the zirconium oxide Zr6O [P-31c] was studied in DFT-r2SCAN, where its plasma frequency ω_p equals 1.84 eV, its √⟨v_F²⟩ equals 2.55 ×10⁵ m/s, its ρ·λ equals 39.8 ×10⁻¹⁶ Ω m², its minimum unscreened plasma frequency equals 1.60 eV, its plasma frequency along the direction where it is highest equals 2.25 eV and its ρλ product along the best axis equals 26.7 ×10⁻¹⁶ Ω m².

the Ti-Rh-Pt compound TiRh2Pt5 [Pbam] was studied in DFT-r2SCAN, where its plasma frequency ω_p equals 3.64 eV, its √⟨v_F²⟩ equals 2.89 ×10⁵ m/s, its ρ·λ equals 12.0 ×10⁻¹⁶ Ω m², its minimum unscreened plasma frequency equals 2.71 eV, its plasma frequency along the direction where it is highest equals 4.58 eV and its ρλ product along the best axis equals 8.22 ×10⁻¹⁶ Ω m².

Within DFT-r2SCAN, In2AsSe [R-3m] is found to have a plasma frequency ω_p of 5.80 eV, a √⟨v_F²⟩ of 12.5 ×10⁵ m/s, a ρ·λ of 18.7 ×10⁻¹⁶ Ω m², a minimum unscreened plasma frequency of 5.49 eV, a plasma frequency along the direction where it is highest of 5.95 eV and a ρλ product along the best axis of 17.8 ×10⁻¹⁶ Ω m².

Within DFT-r2SCAN, Mo2Ni8Pd [C2/m] is found to have a plasma frequency ω_p of 2.78 eV, a √⟨v_F²⟩ of 1.82 ×10⁵ m/s, a ρ·λ of 13.2 ×10⁻¹⁶ Ω m², a minimum unscreened plasma frequency of 2.45 eV, a plasma frequency along the direction where it is highest of 2.93 eV and a ρλ product along the best axis of 11.8 ×10⁻¹⁶ Ω m².

Within DFT-r2SCAN, the lanthanum tin germanide La6Sn2Ge [Amm2] is found to have a plasma frequency ω_p of 1.96 eV, a √⟨v_F²⟩ of 2.60 ×10⁵ m/s, a ρ·λ of 35.7 ×10⁻¹⁶ Ω m², a minimum unscreened plasma frequency of 1.93 eV, a plasma frequency along the direction where it is highest of 1.99 eV and a ρλ product along the best axis of 33.6 ×10⁻¹⁶ Ω m².

the Y-Ni-Al compound YNi2Al3 [P6/mmm] was studied in DFT-r2SCAN, where its plasma frequency ω_p equals 4.69 eV, its √⟨v_F²⟩ equals 5.27 ×10⁵ m/s, its ρ·λ equals 12.8 ×10⁻¹⁶ Ω m², its minimum unscreened plasma frequency equals 4.39 eV, its plasma frequency along the direction where it is highest equals 5.24 eV and its ρλ product along the best axis equals 11.9 ×10⁻¹⁶ Ω m².

Within DFT-r2SCAN, ZrTi2Fe4As4 [Pm] is found to have a plasma frequency ω_p of 1.12 eV, a √⟨v_F²⟩ of 1.37 ×10⁵ m/s, a ρ·λ of 57.9 ×10⁻¹⁶ Ω m², a minimum unscreened plasma frequency of 0.90 eV, a plasma frequency along the direction where it is highest of 1.26 eV and a ρλ product along the best axis of 46.5 ×10⁻¹⁶ Ω m².

the Sc-Zn-In compound Sc2Zn3In [Fmmm] was studied in DFT-r2SCAN, where its plasma frequency ω_p equals 4.34 eV, its √⟨v_F²⟩ equals 5.12 ×10⁵ m/s, its ρ·λ equals 14.2 ×10⁻¹⁶ Ω m², its minimum unscreened plasma frequency equals 3.60 eV, its plasma frequency along the direction where it is highest equals 5.30 eV and its ρλ product along the best axis equals 10.2 ×10⁻¹⁶ Ω m².

the Y-Au-Al compound Y2Au3Al5 [Ibam] was studied in DFT-r2SCAN, where its plasma frequency ω_p equals 3.74 eV, its √⟨v_F²⟩ equals 5.42 ×10⁵ m/s, its ρ·λ equals 20.6 ×10⁻¹⁶ Ω m², its minimum unscreened plasma frequency equals 3.58 eV, its plasma frequency along the direction where it is highest equals 3.86 eV and its ρλ product along the best axis equals 19.7 ×10⁻¹⁶ Ω m².

CoNiIr [C2/m] was studied in DFT-r2SCAN, where its plasma frequency ω_p equals 5.38 eV, its √⟨v_F²⟩ equals 3.74 ×10⁵ m/s, its ρ·λ equals 7.78 ×10⁻¹⁶ Ω m², its minimum unscreened plasma frequency equals 4.57 eV, its plasma frequency along the direction where it is highest equals 6.55 eV and its ρλ product along the best axis equals 5.24 ×10⁻¹⁶ Ω m².

the Sc-Ti-Al compound ScTi2Al2 [P4/mbm] was studied in DFT-r2SCAN, where its plasma frequency ω_p equals 1.27 eV, its √⟨v_F²⟩ equals 0.97 ×10⁵ m/s, its ρ·λ equals 32.8 ×10⁻¹⁶ Ω m², its minimum unscreened plasma frequency equals 1.23 eV, its plasma frequency along the direction where it is highest equals 1.35 eV and its ρλ product along the best axis equals 29.9 ×10⁻¹⁶ Ω m².

Within DFT-r2SCAN, the calcium platinum phosphide CaPt3P [I4mm] is found to have a plasma frequency ω_p of 3.86 eV, a √⟨v_F²⟩ of 3.84 ×10⁵ m/s, a ρ·λ of 13.5 ×10⁻¹⁶ Ω m², a minimum unscreened plasma frequency of 3.45 eV, a plasma frequency along the direction where it is highest of 4.58 eV and a ρλ product along the best axis of 9.55 ×10⁻¹⁶ Ω m².